Calculated properties

Compound, Case, Method, Remark, Result
gaseous Co(CO)(NO)(PF3), name: carbonyl(nitrosyl)(trifluorophosphine)cobalt, G0W0@ωB97X-D3(BJ)//ωB97X-D3(BJ), not checked against measurements; spin-contaminated, "ionisation energy of occupied level 7, counted from the highest, degenerate levels grouped 9.9 eV; ionisation energy of occupied level 8, counted from the highest, degenerate levels grouped 10.4 eV; ionisation energy of occupied level 9, counted from the highest, degenerate levels grouped 13.4 eV; ionisation energy of occupied level 10, counted from the highest, degenerate levels grouped 13.6 eV; ionisation energy of occupied level 11, counted from the highest, degenerate levels grouped 14.9 eV; ionisation energy of occupied level 12, counted from the highest, degenerate levels grouped 15.8 eV"
gaseous c-C4H8, name: cyclobutane, G0W0@ωB97X-D3(BJ)//ωB97X-D3(BJ), -, "ionisation energy of occupied level 7, counted from the highest, degenerate levels grouped 18.6 eV"
gaseous OsF, name: osmium monofluoride, G0W0@ωB97X-D3(BJ)//ωB97X-D3(BJ), not checked against measurements, "ionisation energy of occupied level 7, counted from the highest, degenerate levels grouped 14.8 eV; ionisation energy of occupied level 8, counted from the highest, degenerate levels grouped 15.7 eV; ionisation energy of occupied level 9, counted from the highest, degenerate levels grouped 16.1 eV; ionisation energy of occupied level 10, counted from the highest, degenerate levels grouped 16.5 eV; ionisation energy of occupied level 11, counted from the highest, degenerate levels grouped 36.0 eV"
gaseous W(CO)4(PMe3), name: tetracarbonyl(trimethylphosphine)tungsten, G0W0@ωB97X-D3(BJ)//ωB97X-D3(BJ), not checked against measurements, "ionisation energy of occupied level 7, counted from the highest, degenerate levels grouped 14.2 eV; ionisation energy of occupied level 8, counted from the highest, degenerate levels grouped 14.3 eV; ionisation energy of occupied level 9, counted from the highest, degenerate levels grouped 14.4 eV; ionisation energy of occupied level 10, counted from the highest, degenerate levels grouped 14.7 eV; ionisation energy of occupied level 11, counted from the highest, degenerate levels grouped 14.7 eV; ionisation energy of occupied level 12, counted from the highest, degenerate levels grouped 15.1 eV"
gaseous MoCl4(PMe3)2, name: tetrachlorobis(trimethylphosphine)molybdenum, G0W0@ωB97X-D3(BJ)//ωB97X-D3(BJ), not checked against measurements, "ionisation energy of occupied level 7, counted from the highest, degenerate levels grouped 11.2 eV; ionisation energy of occupied level 8, counted from the highest, degenerate levels grouped 11.2 eV; ionisation energy of occupied level 9, counted from the highest, degenerate levels grouped 11.4 eV; ionisation energy of occupied level 10, counted from the highest, degenerate levels grouped 11.5 eV; ionisation energy of occupied level 11, counted from the highest, degenerate levels grouped 11.6 eV; ionisation energy of occupied level 12, counted from the highest, degenerate levels grouped 12.2 eV"
gaseous SiCl(NMe2)3, name: chlorotris(dimethylamino)silane, G0W0@ωB97X-D3(BJ)//ωB97X-D3(BJ), -, "ionisation energy of occupied level 7, counted from the highest, degenerate levels grouped 13.9 eV; ionisation energy of occupied level 8, counted from the highest, degenerate levels grouped 14.2 eV; ionisation energy of occupied level 9, counted from the highest, degenerate levels grouped 15.1 eV; ionisation energy of occupied level 10, counted from the highest, degenerate levels grouped 15.5 eV; ionisation energy of occupied level 11, counted from the highest, degenerate levels grouped 15.8 eV; ionisation energy of occupied level 12, counted from the highest, degenerate levels grouped 16.3 eV"
gaseous GaH2(PH3), name: dihydrido(phosphine)gallium, G0W0@ωB97X-D3(BJ)//ωB97X-D3(BJ), not checked against measurements, "ionisation energy of occupied level 7, counted from the highest, degenerate levels grouped 15.0 eV; ionisation energy of occupied level 8, counted from the highest, degenerate levels grouped 15.1 eV; ionisation energy of occupied level 9, counted from the highest, degenerate levels grouped 22.1 eV; ionisation energy of occupied level 10, counted from the highest, degenerate levels grouped 25.2 eV"
gaseous Mo(CO)3(PF3), name: tricarbonyl(trifluorophosphine)molybdenum, G0W0@ωB97X-D3(BJ)//ωB97X-D3(BJ), not checked against measurements, "ionisation energy of occupied level 7, counted from the highest, degenerate levels grouped 15.7 eV; ionisation energy of occupied level 8, counted from the highest, degenerate levels grouped 15.9 eV; ionisation energy of occupied level 9, counted from the highest, degenerate levels grouped 16.1 eV; ionisation energy of occupied level 10, counted from the highest, degenerate levels grouped 16.1 eV; ionisation energy of occupied level 11, counted from the highest, degenerate levels grouped 17.3 eV; ionisation energy of occupied level 12, counted from the highest, degenerate levels grouped 18.1 eV"